Calculated properties

At the DFT (r2SCAN) level, the HfV$_6$Sn$_6$(10-11) surface (space group P6/mmm, no. 191) (d$_{slab}$ = 12.4 Å) shows a surface energy σ of 1.5 J/m^2. According to r2SCAN+SOC, the neutral Pd vacancy (12-fold site) in Pd$_6$SnSb$_2$ (space group P-62m, no. 189) (27-site supercell, all Δμ = 0 relative to the elemental phases) (remark: doubtful: it includes the strain energy of another functional's geometry) has an E$_f$ of 0.9 eV. According to DFT (r2SCAN), In7Ag (space group P-6m2) has a V/N of 25 Å^3/atom. At the PET-MAD-S 1.6+D3(BJ) (machine-learned potential) level, ordered Hf$_{0.5}$Zr$_{0.5}$Se$_2$ (space group P2/m, no. 10) shows a V/N of 26 Å^3/atom. At the PET-OMAD-S (machine-learned potential) level, a Zn atom occupying an In lattice site in ScZrIn (space group P6$_3$/mmc, no. 194) (1 of 12 replaced) shows a substitution energy E$_{sub}$ of 0.6 eV. According to SevenNet-0 (machine-learned potential), Hf$_2$Zr$_4$Nb$_2$CN$_7$ (space group Cm, no. 8) (far configuration) has an E(pair) − E(isolated defects) of -0.006 eV. At the PBEsol+SOC level, the Fe$_5$Ir(1 0 0) surface (space group Cmmm, no. 65) (d$_{slab}$ = 4.0 Å) shows an average DOS within approximately ±0.2 eV of the Fermi level of 1.156 states/eV per atom, a largest local spin magnetic moment μ$_{spin}$ of 2.782 μB and a largest absolute orbital contribution to an atom's magnetic moment of 0.083 μB. At the MACE-MPA-0 (machine-learned potential) level, a neutral Ba interstitial in barium metaniobate (BaNb$_2$O$_6$) (space group C2/m, no. 12) (27-site supercell, all Δμ = 0 relative to the elemental phases) (remark: doubtful) shows an E$_f$ of 0.3 eV.